We ran HSE06 ΔSCF on r2SCAN geometries on Be on C's site in 4H-SiC (space group P63mc) (4H polytype, charge +2, on the C site with 4 Si at 1.89 Å, atom: Si with 3 C at 1.86 to 2.10 Å and 1 Be at 2.44 Å, 1.8 Å from the defect) (remark: such values missed their lab check; the frozen core may make Si's shifts 10 to 20% too large) and found that its core-level Si 2p binding-energy shift (relative to the same site in the perfect crystal) is 0.67 eV and its core-level Si 2p binding-energy shift (relative to the mean over Si's sites in the perfect crystal) is 0.68 eV.
We ran r2SCAN ΔSCF on HSE06 geometries on a Si atom (bonded to 3 O at 1.64 to 1.66 Å and 1 Si at 2.59 Å; 1.9 Å from the defect's centre; 2.1 Å into the amorphous SiO2 from the interface at the Si face (0001) of 4H-SiC) at an O vacancy with added F (charge -1; 0.8 Å into the amorphous SiO2 from the interface at the Si face (0001) of 4H-SiC) in a stack of SiO2 on the polar faces of 4H-SiC (remark: atoms' shifts narrowly missed their lab check; one small model of the interface; the passivant doesn't stay bonded at the defect; the frozen core made Si's shifts 12% too large in test molecules) and found that its core-level Si 2p binding-energy shift (relative to the same atom without the defect) is -1.36 eV.
When a Si atom (bonded to 1 F at 1.57 Å and 3 O at 1.62 to 1.64 Å; bonded to the added F; 3.8 Å into the amorphous SiO2 from the interface) at a Si dangling bond (backed by three O) with added F (charge 0; 4.0 Å into the amorphous SiO2 from the interface) in a stack of Si(001)–SiO$_2$ interface model 4 is calculated with PBEsol ΔSCF on HSE06 geometries (remark: atoms' shifts narrowly missed their lab check; one small model of the interface; the frozen core made Si's shifts 12% too large in test molecules), the core-level Si 2p binding-energy shift (relative to the same atom without the defect) is 0.85 eV, the initial-state part of the Si 2p shift (relative to the same atom without the defect) is 0.66 eV and the final-state (screening) part of the Si 2p shift (relative to the same atom without the defect) is 0.19 eV.
We ran r2SCAN ΔSCF on HSE06 geometries on a Si atom (bonded to 3 N at 1.76 to 1.86 Å and 1 Si at 2.48 Å; 1.8 Å from the defect's centre; 4.7 Å into the amorphous Si3N4 from the interface at the metal face (0001) of Al0.25Ga0.75N) at an N vacancy (charge -1; 5.3 Å into the amorphous Si3N4 from the interface at the N face (000-1) of Al0.25Ga0.75N) in a stack of Si3N4 on the polar faces of Al0.25Ga0.75N (remark: atoms' shifts narrowly missed their lab check; one small model of the interface; the frozen core made Si's shifts 12% too large in test molecules) and found that its core-level Si 2p binding-energy shift (relative to the same atom without the defect) is -2.11 eV.